With DFT (PBEsol), we obtain for TaMoSiC3 (P3m1) a C33 of 419.2 GPa, a C44 of 36.46 GPa, a Hill-averaged Poisson ratio of 0.353, a polycrystalline longitudinal elastic wave velocity vl of 6.442 km/s, a polycrystalline shear wave velocity of 3.067 km/s and a θD^el of 445.8 K.

With HSE06 hybrid DFT, we obtain for LiLaTe2 (R-3m) (remark: doubtful: it includes the strain energy of another functional's geometry) a formation enthalpy of -1.58 eV/atom.

Calculations on ordered Ga0.25Al0.75As (Pm) with DFT-LDA yield a calculated minimum direct band gap of 1.098 eV. When Ga0.25Al0.75As (alloy, F-43m) is measured, the smallest direct gap is 2.42 eV (300 K, Schottky barrier photoresponse).

Calculations on ordered Mo0.75W0.25O3 (Cm) with GLLB-SC yield a calculated energy gap of 2.72 eV.

With r2SCAN meta-GGA, we obtain for WRu2Cu (Fm-3m) an electronic DOS in a window of about ±0.2 eV centered on the Fermi energy of 1.057 states/eV per atom and a mean Fermi velocity ⟨vF⟩ of 3.117 10⁵ m/s.

Calculations on SrPtCuZn (R3m) with DFT (PBEsol) (remark: doubtful) yield a c-axis Drude plasma frequency of 2.760 eV.

With rVV10, we obtain for TiPtSSe3 (Pm) a minimum optical phonon frequency ω_min at the Γ point (imaginary modes negative) of 86.98 cm-1.

With HSE06+D3(BJ), we obtain for nitrogen (N) (C2/c) (under 4 GPa) a minimum optical phonon frequency ω_min at the Γ point (imaginary modes negative) of 93.88 cm-1.

With DFT (PBEsol), we obtain for Na2Li2SnO4 (C2/m) (remark: doubtful) a direction-averaged hole mass mh (harmonic mean) of 1.642 mₑ.

With PBE0-1/3, we obtain for BiSb3S6 (Pm) a calculated minimum direct band gap of 1.968 eV.

Calculations on ordered In0.25Ga0.75P0.5Sb0.5 (P-4m2) (-3% isotropic strain within the (001) plane) with HSE06 hybrid DFT yield a volume per atom of 24.9 Å3/atom.

With DFT (PBEsol), we obtain for Li2ZnCl2Br2 (Cmmm) a volume per atom of 20.3 Å3/atom.